Calculated properties

PBEsol on HSE06 geometries predicts that interstitial H (charge +1; 1.3 Å into the amorphous SiO2 from the interface; nearest its centre are H at 0.0 Å, O at 1.0 Å and O at 1.5 Å) in a stack of SiO2 on 4H-SiC(1-100) (remark: atoms' shifts narrowly missed their lab check; one small model of the interface) has a defect-induced initial-state O 1s core-level shift for one atom 3.5 Å from the defect center of 0.69 eV and a defect-induced initial-state Si 2p core-level shift for one atom 3.6 Å from the defect center of 0.52 eV.
PBEsol on HSE06 geometries predicts that an O vacancy with added N (charge -1; 2.2 Å into the amorphous InGaZnO4 from the interface; nearest its centre are N at 0.0 Å, Ga at 1.9 Å and Zn at 2.0 Å) in a stack of amorphous InGaZnO4 with an amorphous SiO2 overlayer (model #2) (remark: atoms' shifts narrowly missed their lab check; one small model of the interface; includes a wider rearrangement of the stack) has a defect-induced ΔE_B(O 1s) (initial state, one atom 3.3 Å from the defect center, lower of 2 distinct values there) of -0.41 eV and a defect-induced O 1s XPS binding energy shift in the initial-state approximation, averaged over the 3 atoms forming the higher-valued of 2 sets located 3.3 Å from the center of the defect of -0.30 eV.
PBEsol on HSE06 geometries gives interstitial H (charge +1; 5.6 Å into the monoclinic HfO2 from the interface; nearest its centre are H at 0.0 Å, O at 1.0 Å and O at 2.1 Å) in a stack of monoclinic HfO2(001) film on an amorphous SiO2 substrate (remark: atoms' shifts narrowly missed their lab check; one small model of the interface) a defect-induced initial-state O 1s core-level shift for one atom 1.0 Å from the defect center of 1.62 eV, a defect-induced initial-state O 1s core-level shift for one atom 2.1 Å from the defect center of 0.27 eV, a defect-induced initial-state O 1s core-level shift for one atom 2.2 Å from the defect center of 0.25 eV, a defect-induced initial-state O 1s core-level shift for one atom 2.4 Å from the defect center of 0.22 eV, a defect-induced initial-state Hf 4f core-level shift for one atom 2.4 Å from the defect center of 0.26 eV and a defect-induced initial-state Hf 4f core-level shift for one atom 2.5 Å from the defect center of 0.35 eV.